{"formula": "Cl/NH-terminated β-Si₃N₄(0001) (6.0 Cl/nm², 6.0 NH/nm²)", "case": "etch step (*N)2(*NH)SiCl + HF(g) + HF(g) → (*N)2(*NH)SiF + HCl(g) + HF(g) (HF replacing Cl, with a second HF as the proton's relay), lateral cell size: 1.50 nm²", "xc": "transition-state theory on HSE06-D3(BJ)//r²SCAN+rVV10 with a ωB97M-V cluster correction", "remark": "r2SCAN+rVV10 missed its lab check on barriers", "log10(k/s⁻¹) for barrier crossing from the adsorbed state at 25 °C": -19.2, "log10(k/s⁻¹) for barrier crossing from the adsorbed state at 250 °C": -6.6, "log10(k/s⁻¹) for barrier crossing from the adsorbed state at 600 °C": 0.0}
{"formula": "freestanding (101)-oriented tetragonal HfO₂ (P42/nmc) thin film with a thickness of 6 cation layers", "case": "indexing cell 3.6 × 3.6 × 5.2 Å, adsorbates: none, defects per 45 Å² cell: 1 Be_Hf and 1 V_O, dopant location: middle layers", "xc": "r²SCAN+rVV10", "remark": "not checked against measurements; the doped film is only metastable", "solution energy (taking up wurtzite BeO and giving off monoclinic HfO2) [eV per Be]": 3.113, "magnitude of the change in the vacuum-level step ΔE_vac due to doping [eV]": 0.39}
{"formula": "the reaction CCHCCHCC* → CCHCC* + CHC* on Ru(10-15)", "xc": "rev-vdW-DF2", "remark": "this method missed its lab check", "forward activation barrier from the adsorbed reactant [eV]": 0.90}
{"formula": "gaseous WO2Cl", "case": "name: chlorodioxotungsten", "xc": "ωB97M-V//ωB97X-D3(BJ)", "energy change of the cation on relaxation from the neutral geometry [eV]": -0.52, "E(anion//anion) − E(anion//neutral) [eV]": -0.17}
{"formula": "Ga₂O₃ (amorphous)", "case": "O atom (bonded to 3 Ga at 1.87 to 1.93 Å) (the lower in coupling of 2 such), defect-free, melt-quenched sample 1", "xc": "r2SCAN meta-GGA", "remark": "such values missed their lab check; a learned potential made the glass", "¹⁷O QCC (C_Q) [MHz]": 5.85, "asymmetry parameter η of the electric field gradient tensor": 0.48}
{"formula": "a single Al adatom at an A step (with a square microfacet), with Ge in every second site of its edge, of Al(111)", "xc": "transition-state theory on r²SCAN+rVV10", "remark": "this method missed its lab check on barriers; the adatom is metastable, as it's lower once it enters or rearranges the surface; the added element's arrangement is assumed; the prefactor is assumed, and may be tenfold off; only a scale, as the barrier is under 3 kT", "exchange-mediated step-descent rate per path, 400 °C [s⁻¹]": 1.7e+11}
{"formula": "amorphous In-Ga-Zn oxide (In:Ga:Zn = 2:3:1)", "case": "Ga atom (bonded to 4 O at 1.83 to 1.87 Å), defect-free, quenched sample 2", "xc": "r2SCAN meta-GGA", "remark": "such values missed their lab check; a learned potential made the glass", "⁷¹Ga C_Q [MHz]": 8.0, "asymmetry parameter η of the electric field gradient tensor": 0.64}
{"formula": "Si(CH3)3(N(CH3)2) adsorbed on W(110)", "xc": "r²SCAN+rVV10//rev-vdW-DF2", "remark": "the same calculation in rev-vdW-DF2 missed its lab check", "adsorption energy ΔE_ads (exothermic negative) [eV]": -1.38, "E_f (vs. CH₄(g), NH₃(g), SiH₄(g), H₂(g)) [eV]": 1.10}
{"formula": "the gas-phase dissociative electron attachment e⁻ + NbFCl3 → NbCl3⁻ + F", "xc": "ωB97M-V//ωB97X-D3(BJ)", "remark": "not checked against measurements", "thermochemical reaction threshold ΔE(0 K) [eV]": 3.38}
{"formula": "H-covered Si(001)-2×1", "case": "reaction Ge2H6(g) + H* → GeH3* + GeH4(g) (exchange with a surface group; the molecule's Ge atom gives one of its own H atoms to the leaving group, and takes the surface's) at a surface Ge atom next to Ge, 2.36 nm² cell", "xc": "transition-state theory on r²SCAN+rVV10", "remark": "not checked against measurements", "common logarithm of the barrier-crossing frequency per free site, in s⁻¹, from the gas at 1 Torr and 400 °C": -6.6, "common logarithm of the barrier-crossing frequency per free site, in s⁻¹, from the gas at 1 Torr and 600 °C": -4.2, "common logarithm of the barrier-crossing frequency per free site, in s⁻¹, from the gas at 1 Torr and 800 °C": -2.7, "common logarithm of the barrier-crossing frequency per free site, in s⁻¹, from the gas at 1 Torr and 1000 °C": -1.7, "log10(k/s⁻¹) from the adsorbed state at 400 °C": 2.2, "log10(k/s⁻¹) from the adsorbed state at 600 °C": 4.8}
{"formula": "Mo-substitutional Sc in freestanding ML 2H-MoSe₂", "xc": "r²SCAN+rVV10", "remark": "such values missed their lab check", "charge-state transition level (+/0) referenced to the VBM [eV]": -0.20, "charge-state transition level (+/0) under the CBM [eV]": 1.77, "CTL (+1/0) w.r.t. vacuum [eV]": -5.78, "charge-state transition level (0/−) referenced to the VBM [eV]": 0.75, "charge-state transition level (0/−) under the CBM [eV]": 0.82, "CTL (0/-1) w.r.t. vacuum [eV]": -4.83}
{"formula": "the gas-phase ligand exchange SiHCl3 + Al(CH3)3 → SiHCl2CH3 + Al(CH3)2Cl", "xc": "PBE0-D3(BJ)//ωB97X-D3(BJ)", "remark": "not checked against measurements", "enthalpy barrier at 298 K with respect to the free reactants on the singlet potential energy surface [kJ mol⁻¹]": 49.2}
{"formula": "third transition state in the aqueous cleavage of the Hf-O bond of Hf(OH)3-OHf(OH)3 (a cluster model of HfO2) by acetic acid", "case": "3 further explicit waters, etchant at 1 mol/L, a path on which the metal first binds the new group; at this point: Hf-O breaks", "xc": "B3LYP-D4/C-PCM", "Hf–O(leaving group) distance [Å]": 2.784, "imaginary-mode frequency νi (magnitude) [1/cm]": 77}
{"formula": "gas-phase dissociative ionization e⁻ + GaH2(OMe) → GaH2⁺ + OCH3 + 2 e⁻", "xc": "CCSD(T)//ωB97X-D3(BJ)", "remark": "not checked against measurements", "thermochemical reaction threshold ΔE(0 K) [eV]": 11.13}
{"formula": "gas-phase reaction CH2CO → CH2 + CO", "xc": "RPBE//PBE0-D3(BJ)", "remark": "not checked against measurements", "heat of reaction, ΔH, at 298 K [kJ mol⁻¹]": 344.7}
{"formula": "CoSi₂ (cobalt disilicide)", "sg": "Fm3̄m", "case": "isostructural with calcium fluoride", "experimental value": "a = 5.364 Å (cubic)", "xc": "RPBE", "lattice parameter along the a axis [Å]": 5.386}
{"formula": "O-loss channel forming PbF⁻ in DEA to gaseous PbOF", "xc": "ωB97M-V//ωB97X-D3(BJ)", "remark": "not checked against measurements", "thermochemical reaction threshold ΔE(0 K) [eV]": 1.77}
{"formula": "PtAl₂ (platinum dialuminide)", "sg": "Fm3̄m", "case": "N bound to the Al vacancy", "xc": "RPBE on rescaled r²SCAN geometries", "remark": "not checked against measurements; a lower, broken-up form of the interstitial isn't counted", "common logarithm of the vacancy content per matrix atom that puts half of the N in N–vacancy complexes at 100 °C": -11.6, "common logarithm of the vacancy content per matrix atom that puts half of the N in N–vacancy complexes at 400 °C": -6.6, "common logarithm of the vacancy content per matrix atom that puts half of the N in N–vacancy complexes at 800 °C": -4.2}
{"formula": "β-ZrF₄ (100) surface", "case": "ligand transfer F* + AlCl(CH3)2 → CH3* + AlFCl(CH3), which hands CH3 to a top Zr atom (originally bonded to 6 F), in-plane supercell area: 1.54 nm2", "xc": "r²SCAN+rVV10", "r(C-Zr) at the TS, bond formed [Å]": 2.27, "r(Al-F) at the TS, bond formed [Å]": 1.74, "Al-C separation at the saddle point (bond broken in the reaction) [Å]": 2.64, "F-Zr separation at the saddle point (bond broken in the reaction) [Å]": 2.19, "minimum possible magnitude of the TS imaginary frequency [1/cm]": 127}
{"formula": "clean (110) surface of molybdenum", "case": "tetrakis(dimethylamido)hafnium adsorbed on a full inhibitor layer of acetylacetone (enol) (bound by Hacac → C5H7O2* + ½ H2; 3.3 per nm²), 1.54 nm² periodic slab model", "xc": "transition-state theory on optB88-vdW//r²SCAN+rVV10", "remark": "not checked against measurements; with estimated vibrations", "Arrhenius activation energy Ea,des for desorption of the intact molecule, T = 250 °C [eV]": 0.82, "log10 of the molecular desorption rate constant in s⁻¹ at 150 °C": 9.3, "log10 of the molecular desorption rate constant in s⁻¹ at 250 °C": 11.2, "log10 of the molecular desorption rate constant in s⁻¹ at 350 °C": 12.4}
{"formula": "gas-phase dissociative ionization e⁻ + Zn(SiMe3) → Zn + SiMe3⁺ + 2 e⁻", "xc": "ωB97M-V//ωB97X-D3(BJ)", "remark": "not checked against measurements", "thermochemical reaction threshold ΔE(0 K) [eV]": 6.65}
{"formula": "Gd-doped antipolar orthorhombic Pbca ZrO₂ with 6.25% Gd on the cation sites and 1.56% charge-compensating O vacancies on the O sites", "case": "cell and ions relaxed to zero stress, single Zr₃₀Gd₂O₆₃ SQS cell", "xc": "DFT-LDA", "remark": "not checked against measurements", "pseudocubic lattice parameter, shortest axis [Å]": 5.006, "bpc (apc ≤ bpc ≤ cpc) [Å]": 5.062, "longest pseudocubic lattice constant [Å]": 5.224}
{"formula": "third intermediate in the aqueous cleavage of the Si-N bond of Si(NH2)3-NH2 (a cluster model of silicon nitride) by H3PO4", "case": "3 further explicit waters, etchant at 1 mol/L, associative path; at this point: adduct", "xc": "B3LYP-D4/C-PCM", "Si–N(leaving group) distance [Å]": 1.926, "new Si–O bond length [Å]": 1.641, "angle between the newly bound group and the leaving group at the reaction center [deg]": 91}
{"formula": "subsurface oxygen occupying an interstitial position in Si-terminated C54-type TiSi₂(111)", "case": "axes a < b < c, the most weakly bound atom of an adsorbed layer of 4.4 O atoms/nm² (3 per cell), with the others left on the surface, most stable site up to 2.15 Å deep", "xc": "rev-vdW-DF2", "remark": "the clean surface is partly reconstructed; metastable, as a structure with a displaced host atom lies lower", "O vib. freq. (fixed host, min. of 3 modes) [1/cm]": 327, "ν_mid(O) (middle of 3 modes, fixed host) [1/cm]": 425, "frequency ν of the stiffest of the three localized O modes with the host held fixed [1/cm]": 612}